Computed values

- hafnium(IV) carbide (space group Fm-3m), manganese diffusing by the vacancy mechanism, on Hf's site, paired with a vacancy of Hf, rich limits set by the pure elements or spontaneous vacancies, ignoring other compounds: PBEsol on r2SCAN geometries (remark: the same calculation in r2SCAN missed its lab check; a lower path may be missing; diffusion in real samples may be far faster) Q with thermal equilibrium vacancies (Hf-rich limit) 11.88 eV, Q with thermal equilibrium vacancies (C-rich limit) 10.66 eV
- hafnium zirconate (space group Pc), silicon substituting for hafnium complexed with tungsten substituting for hafnium (Si_Hf–W_Hf), an ordered alloy, in its lowest form at each charge: DFT-r2SCAN (remark: the supercell may bias an open shell's anisotropy; not checked against measurements) rate of change of formation energy with (001) in-plane biaxial tensile strain at charge 0 -82 meV/%, formation energy change per unit tensile strain under [100] uniaxial stress, defect charge 0 -67 meV/%